We ran r²SCAN+rVV10 on 4-atom Mn nucleus on an Ir(111) substrate (most favorable lying-down configuration) and found that its minimum Mn-Mn interatomic distance in the cluster is 2.83 Å, its distance to the nearest surface Ir atom is 2.53 Å, its Σq_Bader over the cluster atoms is 2.42 e, its net Hirshfeld spin moment of the cluster is 0.0 μ_B and its metal–support adhesion energy of the whole cluster, with the free cluster held in its adsorbed shape (positive if bound) is 12.57 eV.
We ran r²SCAN+rVV10 on 5-atom Mn nucleus on a Cu(100) substrate (most stable three-dimensional or standing geometry) and found that its minimum Mn-Mn interatomic distance in the cluster is 2.68 Å, its distance to the nearest surface Cu atom is 2.48 Å, its Σq_Bader over the cluster atoms is 1.56 e, its net Hirshfeld spin moment of the cluster is 5.0 μ_B and its metal–support adhesion energy of the whole cluster, with the free cluster held in its adsorbed shape (positive if bound) is 9.18 eV.